{"compound": "the reaction AlHI2* → AlHI* + I* on Al/Sc-terminated Al3Sc(111)", "method": "harmonic transition-state theory on optB88-vdW//rev-vdW-DF2", "remark": "the same calculation in rev-vdW-DF2 missed its lab check on barriers", "base-10 logarithm of the forward reaction rate constant in s⁻¹ at 200 °C": 11.2, "base-10 logarithm of the forward reaction rate constant in s⁻¹ at 300 °C": 11.4, "base-10 logarithm of the forward reaction rate constant in s⁻¹ at 400 °C": 11.6, "log10 of the reverse reaction rate per site in s⁻¹ at unit coverages and 300 °C": 10.2, "log10 of the reactive uptake coefficient per gas-surface collision at T = 300 °C": 0.0}
{"compound": "decomposition of chemisorbed or physisorbed CH3CCHC(CH3)O to surface-bound CH3CCHCCH3 and O on Al/Ni-terminated NiAl(110)", "method": "harmonic transition-state theory on rev-vdW-DF2", "remark": "this method missed its lab check on barriers", "base-10 logarithm of the forward reaction rate constant in s⁻¹ at 200 °C": 9.2, "base-10 logarithm of the forward reaction rate constant in s⁻¹ at 300 °C": 10.0, "base-10 logarithm of the forward reaction rate constant in s⁻¹ at 400 °C": 10.5, "log10 of the reverse reaction rate per site in s⁻¹ at unit coverages and 300 °C": 5.9}
{"compound": "elementary step O3* → O2* + O* on O-covered Ru(0001) with 9.8 preadsorbed O atoms per nm²", "system": "1.02 nm² cell", "method": "harmonic transition-state theory on r²SCAN+rVV10//rev-vdW-DF2", "remark": "the same calculation in rev-vdW-DF2 missed its lab check on clean surfaces' barriers; an adsorbed state may be short-lived; it may split as it lands; no saddle was found on the path", "base-10 logarithm of the forward reaction rate constant in s⁻¹ at 200 °C": 13.0, "base-10 logarithm of the forward reaction rate constant in s⁻¹ at 300 °C": 13.1, "base-10 logarithm of the forward reaction rate constant in s⁻¹ at 400 °C": 13.1}
{"compound": "reaction Mo(N(CH3)2)* + H* → Mo* + HN(CH3)2* on Mo(321)", "method": "harmonic transition-state theory on RPBE//rev-vdW-DF2", "remark": "the saddle is only one stage's, and another may be higher; the barrier may be too low, as DFT didn't follow the whole path; DFT didn't follow the whole path", "log10 of the forward rate constant in site⁻¹ s⁻¹ at 200 °C and unit coverages": -4.9, "log10 of the forward rate constant in site⁻¹ s⁻¹ at 300 °C and unit coverages": -1.7, "log10 of the forward rate constant in site⁻¹ s⁻¹ at 400 °C and unit coverages": 0.5, "log10 of the reverse reaction rate per site in s⁻¹ at unit coverages and 300 °C": 5.5}
{"compound": "ethylcyclopentadiene dehydrogenation (EtCpH* → EtCp* + H*) on Ir(111)", "system": "EtCpH: 1-ethylcyclopentadiene", "method": "harmonic transition-state theory on optB88-vdW//rev-vdW-DF2", "remark": "the same calculation in rev-vdW-DF2 missed its lab check on barriers", "base-10 logarithm of the forward reaction rate constant in s⁻¹ at 200 °C": 6.2, "base-10 logarithm of the forward reaction rate constant in s⁻¹ at 300 °C": 7.5, "base-10 logarithm of the forward reaction rate constant in s⁻¹ at 400 °C": 8.4, "log10 of the reverse reaction rate per site in s⁻¹ at unit coverages and 300 °C": 3.3, "log10 of the reactive uptake coefficient per gas-surface collision at T = 300 °C": 0.0}
{"compound": "reaction CHC* → CH* + C* on Si-terminated ZrSi2(021) (axes c < a < b)", "method": "harmonic transition-state theory on optB88-vdW//rev-vdW-DF2", "remark": "the same calculation in rev-vdW-DF2 missed its lab check on barriers", "base-10 logarithm of the forward reaction rate constant in s⁻¹ at 200 °C": 1.5, "base-10 logarithm of the forward reaction rate constant in s⁻¹ at 300 °C": 3.5, "base-10 logarithm of the forward reaction rate constant in s⁻¹ at 400 °C": 5.0, "log10 of the reverse reaction rate per site in s⁻¹ at unit coverages and 300 °C": -2.9}
{"compound": "CHC(CF)O* dissociation to CHC(C)O* + F* at the (111) surface of copper", "method": "harmonic transition-state theory on rev-vdW-DF2", "remark": "this method missed its lab check on barriers", "base-10 logarithm of the forward reaction rate constant in s⁻¹ at 200 °C": 3.9, "base-10 logarithm of the forward reaction rate constant in s⁻¹ at 300 °C": 5.6, "base-10 logarithm of the forward reaction rate constant in s⁻¹ at 400 °C": 6.8, "log10 of the reverse reaction rate per site in s⁻¹ at unit coverages and 300 °C": 5.6}
{"compound": "reaction NH3* + O* → NH2* + OH* on Ni/Si-terminated NiSi(010) (axes b < a < c)", "method": "harmonic transition-state theory on rev-vdW-DF2", "remark": "this method missed its lab check on barriers", "log10 of the forward rate constant in site⁻¹ s⁻¹ at 200 °C and unit coverages": 7.3, "log10 of the forward rate constant in site⁻¹ s⁻¹ at 300 °C and unit coverages": 8.2, "log10 of the forward rate constant in site⁻¹ s⁻¹ at 400 °C and unit coverages": 8.8, "log10 of the reverse reaction rate per site in s⁻¹ at unit coverages and 300 °C": 9.3}